We ran DFT (PBE) on BaCaSi4 (space group P2/m) and found that its density of states within about 0.2 eV of the Fermi level is 0.220 states/eV per atom.
We ran PW91 on rhombohedral MnAuC2O6 (space group R-3) (at 20 GPa) (remark: doubtful: the cell isn't fully relaxed) and found that its density of states within about 0.2 eV of the Fermi level is 0.316 states/eV per atom, its spin polarisation near the Fermi level is 92.82 % and its largest spin moment on one atom is 3.393 μB.